Simulation summary

Calculations on trigonal HfTi2S6 in P-31m, trigonal with r2SCAN+rVV10 yield a Hf root mean square displacement (1D RMSD) at 298 K of 0.097 Å, a Ti root mean square displacement (1D RMSD) at 298 K of 0.107 Å and a S root mean square displacement (1D RMSD) at 298 K of 0.089 Å.
With r2SCAN, we obtain for tetragonal Ba2TaO4 in I4/mmm, tetragonal a Ba root mean square displacement (1D RMSD) at 298 K of 0.082 Å, a Ta root mean square displacement (1D RMSD) at 298 K of 0.057 Å and an O root mean square displacement (1D RMSD) at 298 K of 0.087 Å.